First-principles data

compound, space group, system, method, remark, result, lab value
Mg2Pt5P2, P4/mmm, -, r2SCAN+rVV10, -, mean density of states in a window of roughly ±0.2 eV centred on EF 0.193 states/eV per atom, -
MnS2, Fmm2, -, PBEsol+SOC, -, mean density of states in a window of roughly ±0.2 eV centred on EF 0.855 states/eV per atom; largest single-site spin moment (m_max) 2.451 Bohr magnetons; largest absolute orbital contribution to an atom's magnetic moment 0.003 Bohr magnetons, "MnS2 (Pa-3): ordered moment 5 μB (for Mn, 4.2 K)"
cubic Laves phase YbPt2, -, -, hybrid DFT (HSE06), -, mean density of states in a window of roughly ±0.2 eV centred on EF 0.573 states/eV per atom, -
Ti3Ni2Cu, P-3m1, -, LAK, -, mean density of states in a window of roughly ±0.2 eV centred on EF 1.100 states/eV per atom, -
Ta4NbGa3, I4/mmm, -, hybrid DFT (HSE06), -, mean density of states in a window of roughly ±0.2 eV centred on EF 0.362 states/eV per atom, -
Nb4Ta3Mo2, P-3m1, -, MS1, doubtful, mean density of states in a window of roughly ±0.2 eV centred on EF 0.984 states/eV per atom, -
ZrTiSe4, P2/m, uniaxial strain ε = -1% along [010], rVV10, -, mean density of states in a window of roughly ±0.2 eV centred on EF 0.217 states/eV per atom; energy difference ΔE with respect to the unstrained lattice 0.780 meV per atom; tension-positive uniaxial stress -0.949 GPa, -
α-Sn, -, -, PBEsol+SOC, -, mean density of states in a window of roughly ±0.2 eV centred on EF 0.074 states/eV per atom, -
ScCo2Al5, I4/mmm, -, DFT (r2SCAN), -, mean density of states in a window of roughly ±0.2 eV centred on EF 0.477 states/eV per atom, -
NiCu6, C2/m, uniaxial strain ε = +1.5% along [010], vdW-DF3-opt2, -, mean density of states in a window of roughly ±0.2 eV centred on EF 0.421 states/eV per atom, -
Ni2P, I4/mcm, -, SCAN, -, mean density of states in a window of roughly ±0.2 eV centred on EF 0.557 states/eV per atom, -
TiV2Cr, Immm, -, DFT (r2SCAN), -, mean density of states in a window of roughly ±0.2 eV centred on EF 1.238 states/eV per atom; mean Fermi speed 2.986 10⁵ m/s; G_Hill 57.12 GPa; polycrystalline Young's modulus (Hill) 154.9 GPa; νH 0.356; polycrystalline longitudinal elastic wave velocity vl 6.442 km s⁻¹, -
VRh, P4/mmm, +2.25% shear strain between [110] and [001], HISS, -, mean density of states in a window of roughly ±0.2 eV centred on EF 0.726 states/eV per atom; mean Fermi speed 6.380 10⁵ m/s; energy difference ΔE with respect to the unstrained lattice 1.677 meV per atom; shearing stress 2.027 GPa, -
Ba4PtOI2, P2/m, -, mBEEF, -, mean density of states in a window of roughly ±0.2 eV centred on EF 0.402 states/eV per atom, -
BaCrS2, P4/nmm, "biaxially strained by +3% in the (001) plane, cell otherwise fixed", DFT (PBEsol), -, "mean density of states in a window of roughly ±0.2 eV centred on EF 0.162 states/eV per atom; near-EF spin polarization 78.51 %; largest single-site spin moment (m_max) 3.423 Bohr magnetons; magnetocrystalline anisotropy energy (MAE, easy axis positive) 0.048 meV per atom; MCA energy density (+ easy axis, − easy plane) 0.314 MJ/m³; element-resolved orbital moment for the most magnetic element -0.023 Bohr magnetons", -
Ti4InPbN2, P-6m2, -, DFT (r2SCAN), -, mean density of states in a window of roughly ±0.2 eV centred on EF 0.631 states/eV per atom, -
Y2Re2CSi2, C2/m, -, vdW-DF3-opt2, -, mean density of states in a window of roughly ±0.2 eV centred on EF 0.551 states/eV per atom, -
AgCu5, P-3m1, -, WC, -, mean density of states in a window of roughly ±0.2 eV centred on EF 0.287 states/eV per atom, -
MoRu6Co, Cmm2, -, DFT (r2SCAN), -, mean density of states in a window of roughly ±0.2 eV centred on EF 0.942 states/eV per atom, -
MoRh, P4/mmm, "biaxially strained by -2.4% in the (001) plane, cell otherwise fixed", hybrid DFT (HSE06), -, mean density of states in a window of roughly ±0.2 eV centred on EF 0.397 states/eV per atom; mean Fermi speed 9.213 10⁵ m/s, -
Sc2Ni3Cu3, R32, -, DFT (r2SCAN), -, mean density of states in a window of roughly ±0.2 eV centred on EF 0.561 states/eV per atom, -
Sc4CGa2, I4/mmm, -, DFT (PBEsol), -, mean density of states in a window of roughly ±0.2 eV centred on EF 0.403 states/eV per atom; c11 190.2 GPa; c12 13.89 GPa; c13 53.79 GPa; c33 128.1 GPa; c44 -7.76 GPa, -
NbS2, Fmm2, -, r2SCAN+D3(BJ), -, mean density of states in a window of roughly ±0.2 eV centred on EF 0.892 states/eV per atom; mean Fermi speed 2.288 10⁵ m/s, -
SrFe2S6, P-31m, -, optB86b-vdW+SOC, -, mean density of states in a window of roughly ±0.2 eV centred on EF 0.458 states/eV per atom, -